{"compound": "CrB-type NbB", "method": "r2SCAN (VASP)", "remark": "not checked against measurements", "spin-summed Fermi surface area [Å⁻²]": 21.3, "average Fermi velocity [×10⁵ m/s]": 6.89, "N(EF) [states/(eV atom)]": 0.235}
{"compound": "the reaction Ta(NH)Cl4* → TaCl4* + NH* on N-terminated ε-TaN(10-11)", "method": "optB88-vdW//rev-vdW-DF2", "remark": "this method puts whole depositions too far uphill; a bond is so stretched that an adsorbate may be little more than its pieces", "ΔrE for separately adsorbed species [eV]": -0.59}
{"compound": "clean Pt(111)", "system": "tricarbonyl(trimethylenemethane)ruthenium adsorbed on a full inhibitor layer of ethanol (bound by EtOH → C2H5O* + ½ H2; 4.2 per nm²), less one molecule per cell,, 10 Pa gas pressure, 1.67 nm² cell", "method": "transition-state theory on optB88-vdW//r2SCAN+rVV10", "remark": "not checked against measurements; with estimated vibrations", "log10 θeq of the intact molecule at 250 °C, neglecting reactions": -6.8}
{"compound": "CH3C(ads) → CH3(ads) + C(ads) on Si-terminated NiSi2(111)", "method": "rev-vdW-DF2", "remark": "not checked against measurements", "ΔrE for separately adsorbed species [eV]": 0.42}
{"compound": "H interstitial in amorphous In-Ga-Zn-O (In:Ga:Zn = 2:1:1)", "system": "sample #4, 171 atoms", "method": "hybrid DFT (HSE06)", "remark": "a learned potential made the glass; not checked against measurements; the RPA puts such levels lower in energy", "E_CBM − ε(+1/-1) for the lowest-energy site at each q (hydride only at q = -1) [eV]": -0.91, "thermodynamic (+1/-1) level measured downwards from the conduction band minimum, with the site optimized separately for each charge state [eV]": -0.64}
{"compound": "clean GaAs(110)", "system": "reaction AsH3(g) → AsH2* + H* (dissociative adsorption; AsH2 goes to the Ga atom and H to the As atom) at two top atoms that surface each other across a trough (bare Ga and bare As), 1.35 nm² cell", "method": "rev-vdW-DF2//r2SCAN+rVV10", "remark": "not checked against measurements", "precursor-state adsorption energy before reaction (negative = bound) [eV]": -0.50, "product energy referenced to the separated reactants [eV]": -0.32}
{"compound": "gas-phase dissociative electron attachment e⁻ + SbHMe → SbMe⁻ + H", "method": "B2GP-PLYP-D3(BJ)//ωB97X-D3(BJ)", "remark": "not checked against measurements", "thermodynamic threshold (T = 0 K) [eV]": 1.60}
{"compound": "Cu3Au", "space_group": "Pm-3m", "system": "slip by 1/2[110] on (001), between atomic planes 1.87 Å apart", "method": "DFT (r2SCAN)", "remark": "not checked against measurements", "unstable stacking-fault energy, relaxed only along the normal [mJ/m²]": 691, "normalized displacement at the GSFE curve maximum, with atoms relaxed only normal to the fault plane": 0.5, "peak restoring shear stress from the GSFE curve, normal-only relaxation [GPa]": 8.96, "GSFE at full slip (normal relaxation only) [mJ/m²]": 34.5}
{"compound": "gaseous CH2FCF2", "system": "name: 1,1,2-trifluoroethyl radical", "method": "ωB97M-V without VV10//ωB97X-D3(BJ)", "remark": "not checked against measurements", "static isotropic electronic polarizability α_iso [Å^3]": 4.43}
{"compound": "β-Si3N4(0001) with 6.0 NH2 and 6.0 NH per nm²", "system": "band of the N-H stretch of hydrogen-bonded NH2 bonded to Si (one mode per cell) at the reacting site after the step N-H* + Hf(NEtMe)4 → N-Hf(NEtMe)3* + HNEtMe, 1.5 nm² cell", "method": "r2SCAN+rVV10", "remark": "such values missed their lab check in r2SCAN+rVV10; the product may have lower forms", "harmonic vibrational wavenumber ν̃ [cm-1]": 3385, "harmonic frequency with H replaced by D [cm-1]": 2456}
{"compound": "hydroxylated monoclinic HfO2(-111) surface (2.3 terminal OH/nm², 2.3 bridging OH/nm²)", "system": "F atom (bonded to Hf, and to Hf of the surface; one of 2 alike) of intact adsorbed HfF4, surface coverage 0.76 nm⁻²", "method": "HSE06 ΔSCF on r2SCAN+rVV10 geometries", "remark": "not checked against measurements", "F 1s BE shift (reference: F attached to Hf in HfF4 vapor) [eV]": -2.09}
{"compound": "a-In–Ga–Zn–O with cation ratio In:Ga:Zn = 1:3:2", "system": "12 In atoms, defect-free, melt-quenched sample 3", "method": "DFT (r2SCAN)", "remark": "not checked against measurements; a learned potential made the glass", "SD over atoms of the In 1s chemical shift (initial state) [eV]": 0.23, "lowest In 1s core-electron binding energy (CEBE) shift from the site average in the initial-state picture [eV]": -0.52, "ΔBE_max(In 1s) (initial-state approximation, referenced to the site average) [eV]": 0.32}
{"compound": "reaction Mo(CH2CHCH2)Cp(CO)2* → Mo(CH2CHCH2)(CO)2* + (Cp)* on Mo(110) precovered with 4.6 H per nm²", "system": "A = 1.75 nm²", "method": "harmonic transition-state theory on rev-vdW-DF2", "remark": "this method missed its lab check on clean surfaces' barriers; a bond is so stretched that an adsorbate may be little more than its pieces; an adsorbed state may be short-lived; may be too fast, as any rise to the separated fragments isn't counted; DFT didn't follow the whole path", "decadic logarithm of the forward rate coefficient in s⁻¹ at 200 °C": -6.4, "decadic logarithm of the forward rate coefficient in s⁻¹ at 300 °C": -3.0, "decadic logarithm of the forward rate coefficient in s⁻¹ at 400 °C": -0.6}
{"compound": "W at the [1-10]-tilt Σ11 (113) symmetric grain boundary in fcc Rh", "system": "Rh-site substitution, solute areal density 2.78 nm⁻²", "method": "PBEsol + Landauer transport", "remark": "the same calculation in r2SCAN missed its lab check on pure metals' clean boundaries; the solute hardly binds there; the solute's site lies off the boundary plane; may not be converged", "RA_doped − RA_clean [fΩ m²]": 0.116, "area-specific resistance [fΩ m²]": 0.318, "R̄ [%]": 42.7, "ballistic Landauer conductance per unit area [×10¹⁵ S/m²]": 1.344}
{"compound": "MoSi2", "space_group": "I4/mmm, No. 139", "system": "C11b-type structure, uniaxially strained normal to (100), without Poisson contraction", "method": "DFT (r2SCAN)", "remark": "not checked against measurements; in r2SCAN an instability sets in before the peak", "theoretical strength σth without Poisson contraction (uniaxial strain, first Cauchy stress peak) [GPa]": 45.5, "engineering strain corresponding to the ideal tensile strength [%]": 21, "ideal strength normalized by the longitudinal modulus": 0.108}
{"compound": "amorphous In2O3", "system": "O atom (bonded to 3 In at 2.04 to 2.24 Å), defect-free, melt-quenched sample 2", "method": "LAK on r2SCAN geometries", "remark": "such values missed their lab check; a learned potential made the glass", "NQCC C_Q for ¹⁷O [MHz]": -3.65}